DFT results

Compound; Symmetry; Case; Method; Remark; Mean outward shift of the defect site's first shell of neighbours [Å]; Largest shift of a host atom [Å]
LaAs3O9; C2221; neutral oxygen vacancy (V_O) (site 1 of 5), 26-atom cell; DFT (PBEsol); -; -0.271; 0.585
HfTaN2; Amm2; neutral N vacancy (site 2 of 2), 36-atom cell; DFT (PBEsol); -; -0.001; 0.044
ordered W0.5Mo0.5SeTe; P3m1; neutral antisite tellurium on the selenium sublattice (Te_Se) (next to 3 W), 24-atom cell; rev-vdW-DF2; -; 0.054; 0.054
ScInO3; R-3; neutral antisite indium on the scandium sublattice (In_Sc), 40-atom cell; DFT (r2SCAN); -; 0.046; 0.061
GaAlSb2; Pm; neutral Sb-on-Ga antisite (site 2 of 3), 24-atom cell; DFT (r2SCAN); -; 0.241; 0.281
RbMgBO3; P63/mmc; neutral Rb vacancy, 36-atom cell; DFT (r2SCAN); -; -0.064; 0.136
Bi3Sb3Se4S2; P3m1; neutral Sb vacancy (site 3 of 3), 36-atom cell; r2SCAN+D3(BJ); -; 0.050; 0.472
ordered CdS0.875Se0.125; Cmmm; neutral sulfur vacancy (V_S) (site 3 of 3), 32-atom cell; DFT (r2SCAN); -; -0.082; 0.654
ordered Ga0.25Al0.75N; C222; neutral aluminum vacancy (V_Al) (site 2 of 2), under -2.4% of biaxial strain in the (110) plane ({100} on the underlying cubic axes), 32-atom cell; DFT (PBEsol); doubtful: the cell, or its vacuum, may be too small for this result; 0.492; 0.814
TiGa3N4; Pm-3m; neutral Ti vacancy, 32-atom cell; DFT (PBE); -; 0.159; 0.402
TaNb3P4; Pm; neutral Ta vacancy, 32-atom cell; DFT (PBE); -; -0.182; 0.579
Rb4MoS4; P-43m; neutral Rb vacancy, 36-atom cell; DFT (PBEsol); -; -0.069; 0.531
KBiF6; Ia-3; neutral bismuth vacancy (V_Bi), 32-atom cell; DFT (PBE); -; -0.470; 1.263
PtSiS; P213; neutral silicon vacancy (V_Si), 24-atom cell; DFT (PBE); -; 0.017; 0.217
WS3; Imma; neutral tungsten vacancy (V_W), 32-atom cell; DFT (PBEsol); -; 0.089; 0.279
ThPt2Si2; Immm; neutral platinum vacancy (V_Pt), under -1.2% of biaxial strain in the (100) plane, 25-atom cell; DFT (PBEsol); -; -0.075; 0.121
NaPF6; R-3; neutral phosphorus vacancy (V_P), 32-atom cell; DFT (PBEsol); -; 0.023; 0.453
BaSrZrNbO6; F-43m; neutral antisite strontium on the barium sublattice (Sr_Ba), 40-atom cell; DFT (PBEsol); -; -0.029; 0.029
CuPt-ordered GaAs0.5Sb0.5; -; neutral antimony vacancy (V_Sb), 28-atom cell; DFT (r2SCAN); -; -0.324; 0.626
Ba2TiMnO6; Fm-3m; neutral Ba vacancy, 30-atom cell; DFT (PBEsol); not the ground state; 0.024; 0.208
TaNb3O8; Cmmm; neutral O vacancy (site 1 of 3), 24-atom cell; DFT (r2SCAN); -; -0.256; 0.400
SnSi11; Cm; neutral silicon vacancy (V_Si) (site 11 of 11), 36-atom cell; DFT (r2SCAN); -; -0.521; 2.093
MgZn5O6; R3; neutral O vacancy (site 3 of 4), 24-atom cell; DFT (r2SCAN); -; -0.134; 0.198
Na2LiF3; P-3m1; neutral lithium vacancy (V_Li), 24-atom cell; DFT (PBE); -; 0.150; 0.160
GaSc5N6; P-6m2; neutral scandium vacancy (V_Sc) (site 3 of 3), 36-atom cell; DFT (r2SCAN); -; 0.123; 0.151
YOCl; P4/nmm; neutral oxygen vacancy (V_O), 24-atom cell; DFT (LDA); -; 0.032; 0.042
Cd6S5Se; P3m1; neutral cadmium vacancy (V_Cd) (site 4 of 6), 36-atom cell; DFT (r2SCAN); -; -0.069; 0.128
TaVN2; P3; neutral vanadium vacancy (Vac_V) (site 2 of 3), 36-atom cell; DFT (r2SCAN); -; 0.072; 0.092
IrCo2Ga3; P4/mmm; neutral Ga vacancy (next to 8 Co and 6 Ga), 24-atom cell; DFT (PBEsol); -; -0.014; 0.095
TaPt3S2Se6; Pm; neutral sulfur vacancy (V_S) (next to 3 Pt), 36-atom cell; PBE+D3(BJ); -; -0.008; 0.073
Ga2Al2GeO8; C2/m; neutral oxygen vacancy (V_O) (next to 2 Al and 1 Ge), 26-atom cell; DFT (r2SCAN); -; -0.008; 0.232
ordered NbAs0.5P0.5; Imm2; neutral niobium vacancy (V_Nb) (next to 2 As and 4 P), 36-atom cell; DFT (r2SCAN); -; -0.003; 0.083